* fluorinated wurtzite ZnO(10-10) with 11.9 F per nm², surface Zn atom (bonded to 2 F and O, and to Cl of the adsorbate; 1.2 Å below the adsorbate-free surface's top heavy atom) beside reacted TaCl5 (split into Cl4Ta (on F, O and Zn) and Cl (on Zn)), coverage = 0.75/nm2: HSE06 ΔSCF on r2SCAN+rVV10 geometries (remark: its lab check passed, but had no case like this; the surface is metastable, as it has a lower form; its calibration, in a metal, may not carry over; other products may be lower) Zn 2p3/2 core ionization energy (relative to the vacuum level of the surface with no adsorbate, calibrated using one experimental peak) 1028.66 eV